First-principles data

| crystal | system | method | remark | BE(Sb 3d5/2) relative to E_vac of the surface prior to adsorption (single-line experimental calibration) [eV] |
|---|---|---|---|---|
| OH-terminated α-cristobalite SiO2(101) bearing 4.9 single Si–OH groups per square nanometer | Sb atom (in C2H7NOSb; bonded to O and N, and to O of the surface) of the adsorbed product of the step O-Sb(NMe2)2* + H2O → O-Sb(NMe2)(OH)* + HNMe2 (earlier: Sb(NMe2)3 binds at O-H and loses NMe2 as HNMe2), 0.61 nm⁻² coverage | PBEsol ΔSCF on r²SCAN+rVV10 geometries | its lab check passed, but had no case like this; its calibration, in a metal, may not carry over; the product may have lower forms; less sure, as electrons probably drifted into a level that the hole pulls down | 536.49 |